According to HSE06, substitutional zirconium on the niobium site (Zr_{Nb}) in MoNb2Ta5C8 (space group C2/m) (1 out of 4) has a density of states within about 0.4 eV of the Fermi level of 0.272 states/eV per atom.

At the LDA level, Co3IrRu3Ta (space group P-4m2) shows a density of states within about 0.4 eV of the Fermi level of 1.196 states/eV per atom.

At the HSE03 level, substitutional tungsten on the titanium site (W_{Ti}) in TiZr2C3 (space group I4/mmm) (1 out of 5) shows a density of states within about 0.4 eV of the Fermi level of 0.160 states/eV per atom.

At the HSE06 level, substitutional indium on the zinc site (In_{Zn}) in GaZn2Ag9 (space group P4/mmm) (1 out of 4) shows a density of states within about 0.4 eV of the Fermi level of 0.256 states/eV per atom.

At the r²SCAN level, a neutral nickel vacancy (V_{Ni}) in Al2Cu2NiRhHf2 (space group P-4m2) (calculated in a cell of 32 atoms) shows a density of states within about 0.4 eV of the Fermi level of 0.507 states/eV per atom.

According to HSE06, a neutral interstitial xenon atom (Xe_{i}) in TaTi3C2 (space group R-3m) (calculated in a cell of 24 atoms) has a density of states within about 0.4 eV of the Fermi level of 0.455 states/eV per atom.

According to HSE06, AuSc2Mg (space group P4/mmm) has a density of states within about 0.4 eV of the Fermi level of 0.343 states/eV per atom.

At the LDA level, substitutional nickel on the germanium site (Ni_{Ge}) (site 1 of 3) in AlZn3La2Ge4 (space group C222) (1 out of 12) shows a density of states within about 0.4 eV of the Fermi level of 0.366 states/eV per atom.

At the vdW-DF-C09 level, neutral vanadium on the gold site in Au2V3 (space group I4/mmm) (calculated in a cell of 25 atoms) shows a density of states within about 0.4 eV of the Fermi level of 0.920 states/eV per atom, a spin polarisation near the Fermi level of 0.51 %, a net spin moment of the cell of 2.203 μB and a largest spin moment on one atom of 1.526 μB.

At the HSE12s level, a neutral B-on-Al antisite (site 1 of 5) in Al5BN3As3 (space group P3m1) (48-atom cell) shows a density of states within about 0.4 eV of the Fermi level of 0.098 states/eV per atom.

According to BEEF-vdW, CaLaY2Ru (space group P4/mmm) has a density of states within about 0.4 eV of the Fermi level of 1.086 states/eV per atom.

At the r2SCAN+rVV10 level, Bi2NiZr4 (space group I4/mcm) shows a density of states within about 0.4 eV of the Fermi level of 0.906 states/eV per atom.

According to HSE12s, a neutral tungsten vacancy (V_{W}) (next to 4 Mo and 4 Ta) in Mo3W4Ta (space group Pmmm) (calculated in a cell of 32 atoms) has a density of states within about 0.4 eV of the Fermi level of 0.405 states/eV per atom.

According to optB88-vdW, Ni substituting for Co in CoPd5 (space group R32) (1 in 4) has a density of states within about 0.4 eV of the Fermi level of 1.494 states/eV per atom, a spin polarisation near the Fermi level of -46.27 %, a net spin moment of the cell of 13.66 μB and a largest spin moment on one atom of 2.119 μB.

According to r2SCAN+D3(BJ), a neutral Ir vacancy (next to 10 Ir and 2 V) in VIr7 (space group Fm-3m) (32-atom cell) has a density of states within about 0.4 eV of the Fermi level of 0.813 states/eV per atom.

At the r²SCAN level, Hf3Si2 (space group P4/mbm) shows a density of states within about 0.4 eV of the Fermi level of 0.616 states/eV per atom.

At the r2SCAN+D3(BJ) level, substitutional zinc on the silver site (Zn_{Ag}) in a sheet of TcAg2Br6 (1 out of 8) shows a density of states within about 0.4 eV of the Fermi level of 0.816 states/eV per atom.

At the WC level, Al8Ir2Ge (space group C2/m) shows a density of states within about 0.4 eV of the Fermi level of 0.249 states/eV per atom.

According to r²SCAN, substitutional iron on the germanium site (Fe_{Ge}) in β-MoGe2 (1 out of 18) has a density of states within about 0.4 eV of the Fermi level of 0.283 states/eV per atom, a spin polarisation near the Fermi level of 2.48 %, a net spin moment of the cell of 4.626 μB and a largest spin moment on one atom of 3.352 μB.

At the r²SCAN level, a neutral antimony vacancy (V_{Sb}) (next to 10 Zr) in MnZr10Sb5 (space group C2) (calculated in a cell of 32 atoms) shows a density of states within about 0.4 eV of the Fermi level of 0.820 states/eV per atom, a spin polarisation near the Fermi level of 5.07 %, a net spin moment of the cell of 5.266 μB and a largest spin moment on one atom of 3.647 μB.

At the LDA level, InCaGe (space group P6_3/mmc) shows a density of states within about 0.4 eV of the Fermi level of 0.233 states/eV per atom.

At the GGA-PBEsol level, substitutional copper on the zinc site (Cu_{Zn}) in Zn2Ni7Ca3 (space group C2/m) (1 out of 6) shows a density of states within about 0.4 eV of the Fermi level of 0.772 states/eV per atom.

According to LDA, Ru2B3 (space group P63/mmc) has a density of states within about 0.4 eV of the Fermi level of 0.223 states/eV per atom.

At the GGA-PBEsol level, Zr substituting for Ti in TiRhPdCu (space group Pmmm) (1 in 8) shows a density of states within about 0.4 eV of the Fermi level of 0.393 states/eV per atom.